First-principles data

## bare W(110) versus amorphous Si3N4 with 4.3 NH2 and 4.3 NH per nm², initial uptake of Mo(CO)6 with no inhibitor, precursor at 10 Pa
transition-state theory on optB88-vdW//r2SCAN+rVV10 (no better than guessing on published processes) results
remark: r2SCAN+rVV10 missed its lab check on sticking probabilities; first steps on ideal surfaces, not a film's selectivity; one patch of a glass that a learned potential made; the slab has a lower form; this approach missed its lab check on selectivity; uptake on W(110) may be too high
log10[uptake rate on W(110) / uptake rate on Si3N4] at 150 °C: 10.4
log10[uptake rate on W(110) / uptake rate on Si3N4] at 250 °C: 9.2
log10[uptake rate on W(110) / uptake rate on Si3N4] at 350 °C: 8.4